At the HSE level, interstitial O near the interface of amorphous ZrO2 on amorphous Al2O3 (5.1 Å into the amorphous Al2O3 from interface 2, bonded to 2 O at charge +2, bonded to 3 Al at charge -2) (remark: one site in one model; a metastable level; its depth differs with its charge; this method missed its lab check) shows an ε(+2/+1) − E$_{VBM}$, a-ZrO$_{2}$ of 1.26 eV, a trap level (+2/+1) below E$_{C}$ of a-ZrO$_{2}$ of 3.80 eV, an ε(+2/+1) − E$_{VBM}$, a-Al$_{2}$O$_{3}$ of 0.96 eV and a trap level (+2/+1) below E$_{C}$ of a-Al$_{2}$O$_{3}$ of 4.48 eV.

At the HISS level, O vacancy with 2 added H atoms near the amorphous ZrO$_{2}$/amorphous SiO$_{2}$ interface (1.2 Å into the a-ZrO$_{2}$ from interface 1) (remark: one site in one model; a metastable level in HSE06; the same calculation in HSE06 missed its lab check) shows an ε(+2/+1) − E$_{VBM}$, a-ZrO$_{2}$ of 4.81 eV and an ε(+1/0) − E$_{VBM}$, a-ZrO$_{2}$ of 3.23 eV.